r2SCAN+rVV10//rev-vdW-DF2 predicts that the reaction W(CH3)6(g) + 12 O3(g) → W(s) + 6 CO2(g) + 9 H2(g) + 12 O2(g) (remark: this method missed its lab check, putting depositions too far uphill) has a reaction energy without zero-point or thermal corrections of -45.02 eV, a Gibbs free energy of reaction at 200 °C and 1 bar partial pressure of each gas of -54.74 eV, a Gibbs free energy of reaction at 300 °C and 1 bar partial pressure of each gas of -56.50 eV and a Gibbs free energy of reaction at 400 °C and 1 bar partial pressure of each gas of -58.26 eV.
optB88-vdW//rev-vdW-DF2 predicts that the reaction Cu(P(CH3)3)Cp(g) + 1/2 HCHO(g) → Cu(s) + CpH(g) + P(CH3)3(g) + 1/2 CO(g) (remark: this method missed its lab check, putting depositions too far uphill) has a reaction energy without zero-point or thermal corrections of -0.20 eV, a Gibbs free energy of reaction at 200 °C and 1 bar partial pressure of each gas of -0.88 eV, a Gibbs free energy of reaction at 300 °C and 1 bar partial pressure of each gas of -1.01 eV and a Gibbs free energy of reaction at 400 °C and 1 bar partial pressure of each gas of -1.13 eV.
r2SCAN+rVV10//rev-vdW-DF2 predicts that the reaction Ni(iPr-dad)2(g) + 5 CH3OH(g) → Ni(s) + 4 HCN(g) + 5 CO(g) + 12 CH4(g) (iPr-dad: 1,4-diisopropyl-1,4-diazabutadiene) (remark: this method missed its lab check, putting depositions too far uphill) has a reaction energy without zero-point or thermal corrections of 5.42 eV, a Gibbs free energy of reaction at 200 °C and 1 bar partial pressure of each gas of -6.77 eV, a Gibbs free energy of reaction at 300 °C and 1 bar partial pressure of each gas of -8.99 eV and a Gibbs free energy of reaction at 400 °C and 1 bar partial pressure of each gas of -11.18 eV.
optB88-vdW//rev-vdW-DF2 predicts that the reaction Hf(N(CH3)2)4(g) + 1/3 Si3H8(g) → HfSi(s) + 4 CH3NCH2(g) + 10/3 H2(g) (remark: this method missed its lab check, putting depositions too far uphill) has a reaction energy without zero-point or thermal corrections of 5.11 eV, a Gibbs free energy of reaction at 200 °C and 1 bar partial pressure of each gas of 0.64 eV, a Gibbs free energy of reaction at 300 °C and 1 bar partial pressure of each gas of -0.14 eV and a Gibbs free energy of reaction at 400 °C and 1 bar partial pressure of each gas of -0.93 eV.
rev-vdW-DF2 predicts that the reaction 5 Ti(N(CH3)2)4(g) + 3 SiH4(g) → Ti5Si3(s) + 20 CH3NCH2(g) + 16 H2(g) (remark: this method missed its lab check, putting depositions too far uphill) has a reaction energy without zero-point or thermal corrections of 26.29 eV, a Gibbs free energy of reaction at 200 °C and 1 bar partial pressure of each gas of 4.45 eV, a Gibbs free energy of reaction at 300 °C and 1 bar partial pressure of each gas of 0.64 eV and a Gibbs free energy of reaction at 400 °C and 1 bar partial pressure of each gas of -3.21 eV.